At the r2SCAN level, an unsupported 2.27-nm-thick nanosheet with (110) faces, made of RuSi [Pm$\bar{3}$m, cubic] (11-layer slab) shows a Fermi-level DOS per atom of 0.203 states/(eV atom). At the PBEsol level, W randomly substituted for Rh in Rh [Fm$\bar{3}$m, cubic] (12.0 defects per 100 lattice sites) shows a Fermi-level DOS per atom of 1.1 states/(eV atom). At the PBEsol level, Ag randomly substituted for Al in Al [Fm$\bar{3}$m, cubic] (12.0 defects per 100 lattice sites) shows a Fermi-level DOS per atom of 0.38 states/(eV atom). According to RPBE on rescaled r2SCAN geometries, a free-standing 1.03 nm thick (100) film of Ta2Si [I4/mcm] (10 atomic layers, both faces Si-terminated) has a Fermi-level DOS per atom of 0.432 states/(eV atom). At the PBEsol + non-self-consistent spin-orbit coupling on rescaled r2SCAN geometries level, an unsupported Ø 0.81 nm nanowire with [110] axial orientation, made of Mo$_{3}$Al [Pm$\bar{3}$n, cubic] (24 atoms/cell, cell formula Al$_{6}$Mo$_{18}$) (remark: functionals differ widely on its moments; its moments gain little, and may vanish with more k-points) shows a Fermi-level DOS per atom of 0.975 states/(eV atom). At the r2SCAN on PBEsol geometries level, randomly distributed La vacancies in Al$_{2}$La [Fd$\bar{3}$m, cubic] (defect-to-lattice-site ratio 5.9:100, corresponding to 18% of the lanthanum positions) shows a Fermi-level DOS per atom of 0.48 states/(eV atom). At the PBEsol level, anti-site disordering in MoSi$_{2}$ [I4/mmm, tetragonal] (long-range order parameter S = 0.90 (S = 1 fully ordered, S = 0 fully random), ferromagnetic starting moments) (remark: relaxed without spin) shows a Fermi-level DOS per atom of 0.24 states/(eV atom) and a per-atom energy increase over the pristine crystal of 0.156 eV per atom. At the PBEsol level, randomly placed Cl atoms on Cu sites in Cu [Fm-3m] (12.0 per 100 lattice sites) (remark: the lattice partly rebuilt itself on relaxing; a cell changed shape, which a film might not allow) shows a Fermi-level DOS per atom of 0.27 states/(eV atom). According to PBEsol + non-self-consistent spin-orbit coupling on rescaled r2SCAN geometries, an unsupported 3.15-nm-thick nanosheet with (100) faces, made of PtAl$_{2}$ [Fm$\bar{3}$m, cubic] (21 atomic planes thick, aluminum outermost on each side) has a Fermi-level DOS per atom of 0.370 states/(eV atom). According to r2SCAN on PBEsol geometries, the amorphous phase of Ta$_{60}$Al$_{15}$C$_{25}$ (melted and then quenched) (remark: a learned potential made the glass) has a g(E$_{F}$) of 0.45 states/(eV atom). According to PBEsol, Zn randomly substituted for Ir in Ir [Fm$\bar{3}$m, cubic] (2.9 defects per 100 lattice sites) has a Fermi-level DOS per atom of 0.88 states/(eV atom). According to r2SCAN on PBEsol geometries, the amorphous phase of Ti$_{48}$Si$_{12}$O$_{40}$ (melted and then quenched) (remark: a learned potential made the glass) has a g(E$_{F}$) of 0.48 states/(eV atom). According to r2SCAN on PBEsol geometries, the amorphous phase of Ru$_{72}$W$_{18}$C$_{10}$ (melted and then quenched) (remark: one sample is partly crystalline; a learned potential made the glass) has a g(E$_{F}$) of 0.80 states/(eV atom). According to r2SCAN on PBEsol geometries, Pd randomly substituted for Cu in CuAl$_{2}$ [I4/mcm, tetragonal] (defect-to-lattice-site ratio 11.9:100, corresponding to 36% of the copper positions) has a Fermi-level DOS per atom of 0.36 states/(eV atom). At the r2SCAN level, an unsupported 0.98-nm-thick nanosheet with (100) faces, made of Nb$_{3}$Al [Pm$\bar{3}$n, cubic] (slab of 7 atomic layers ending in aluminum/niobium planes on both sides) (remark: magnetic here, unlike the bulk, perhaps spuriously; functionals differ widely on its moments) shows a Fermi-level DOS per atom of 1.08 states/(eV atom). According to r2SCAN on PBEsol geometries, the amorphous phase of Ta$_{72}$Al$_{18}$N$_{10}$ (melted and then quenched) (remark: a learned potential made the glass) has a g(E$_{F}$) of 0.58 states/(eV atom).